Calculated properties

| crystal | space group | case | theory | remark | result | lab value |
|---|---|---|---|---|---|---|
| neptunium(III) bromide | #176 | - | r2SCAN | - | largest spin moment on one atom 3.969 μB | - |
| Zn6S5Se | #157 | - | HSE06 | - | computed band gap 3.1 eV | - |
| Hf4AlGaS | #2 | - | PET-OMAD-S (machine-learned potential) | - | shear modulus (Hill average) 63.54 GPa; Young's modulus (Hill average) 162.0 GPa; highest zone-centre vibration of the computed cell 405.4 cm⁻¹; energy of mixing from Hf4Ga2S and Hf4Al2S in the C2/m structure 0.820 meV/atom; Poisson's ratio (Hill average) 0.275; longitudinal speed of sound in a polycrystal 4.361 km/s | - |
| Co | Fm-3m | (111) surface, 6.0 Å film | PBEsol | - | work function 5.2 eV | Co (fcc, Fm-3m): work function 5 eV |
| Ca4PdAg | #123 | neutral Pd vacancy defect (VPd), 24-atom supercell | LDA | - | density of states within about 0.4 eV of the Fermi level 0.669 states/eV per atom | - |
| potassium aurate(III) | #63 | neutral Li at an interstitial site (Li(i)), 48-atom supercell | r2SCAN+D3(BJ) | - | net spin moment of the cell 1 μB; largest spin moment on one atom 0.111 μB | - |
| CaMn2Bi2 | #11 | (010) facet, film 8.1 angstroms in thickness | HSE06 | not the ground state | computed band gap 0.0 eV | - |
| FrLuSe2 | #166 | (11-20) facet, film 8.2 angstroms in thickness | mBEEF | - | computed band gap 2.5 eV | - |
| MgY2HfO6 | #146 | neutral Mg-on-Hf antisite (MgHf), 40-atom supercell | HSE06 | doubtful: the run may have ended in a false, metastable or unconverged electronic or spin state | computed widest gap near the Fermi level 5.346 eV; computed gap between filled and empty levels 0.000 eV; largest spin moment on one atom 0.292 μB | - |
| HfCoAs | #62 | neutral Co vacancy defect (VCo), 24-atom supercell | r2SCAN | - | density of states within about 0.4 eV of the Fermi level 0.451 states/eV per atom | - |
| Ga6SbAs5 | #157 | (10-10) facet, film 12.1 angstroms in thickness | r2SCAN | - | mean distance to the nearest neighbour 2.448 Å; distance between the film's outermost nuclei 10.63 Å; shortest distance between two atoms 2.389 Å | - |
| Ti6IrPd | Pm-3 | neutral Pd-on-Ti antisite, 32-atom cell, from the pure elements | PET-OMat-S (machine-learned potential) | - | formation energy -0.5 eV | - |